Calculated properties

amorphous In-Ga-Zn oxide (In:Ga:Zn = 1:3:2), O atom (bonded to 4 Zn; 2.89 Å from the defect) at interstitial H (charge -1; as a hydroxyl; nearest metals Ga at 2.4 Å, Ga at 2.5 Å, Zn at 2.6 Å, Zn at 2.7 Å and In at 2.8 Å)
functional: r2SCAN
remark: such values missed their lab check; a learned potential made the glass; metals trap two of the electrons, and in HSE06 such forms are almost never as stable as charge +1
¹⁷O quadrupolar coupling constant C_Q: -2.15 MHz
quadrupolar asymmetry parameter η_Q: 0.71

α-cristobalite SiO2(101) surface with 4.9 single silanol groups per nm², band of the bend of OH bonded to Si (mixed with the motion of the slab's own bonds; Si-O stretch of OH bonded to Si; 2 modes per cell) at the reacting site before the step O-H* + RuCp2 → O-Ru(C5H5)* + CpH, A_cell = 1.6 nm²
functional: PBEsol
remark: not checked against measurements; rough, from few k-points
in-plane IR intensity per cell (x + y): 110 km/mol

bare amorphous InGaZnO4, etch step CF4(g) → CF3 (on 1 O) + F (on 1 Ga and 1 Zn) (CF4 breaking its C-F bond), 1.16 nm² cell
functional: r2SCAN+rVV10
remark: not checked against measurements; one patch of a glass that a learned potential made
activation energy from the adsorbed state: 2.14 eV
E_TS (relative to separated reactants): 1.70 eV
back-reaction barrier: 3.43 eV
overall energy barrier (largest rise from any state to a later one): 2.14 eV

wurtzite AlN in P63mc, Si migration by the interstitial mechanism, path: the lowest for long-range travel within one plane, charge +4
functional: r2SCAN
remark: depends on the cell's size; a rival form or path lies close; not checked against measurements
ΔV_m (> 0 if the migration barrier rises under compression): 8.2 Å³
strain derivative of the migration barrier for biaxial strain in the (001) plane (tensile positive): -60 meV/%
minimum strain derivative of the migration barrier over orientations, uniaxial stress along [100] (tensile strain positive): -24 meV/%
largest (most positive) strain coefficient of the migration energy among orientations, under uniaxial tension along [100]: -16 meV/%